Simulation summary

- clean Ta(110) surface, surface Ta atom (bonded to 10 Ta, and to Cl and Si of the adsorbate; 0.1 Å above the adsorbate-free surface's top heavy atom) beside reacted Si2Cl6 (split into ClSi (on Ta), 5 × Cl (on Ta) and Si (on Ta)), 0.81 nm⁻² coverage: RPBE ΔSCF on r²SCAN+rVV10 geometries (remark: its lab check passed, but had no case like this; other products may be lower) E_B(Ta 4f7/2) (E_F = 0, calibrated to one experimental line) 22.13 eV, ΔBE(Ta 4f7/2) vs. the substrate peak 0.56 eV